r²SCAN gives YRhSi (No. 62) a net spin moment of 0.00 μB per atom.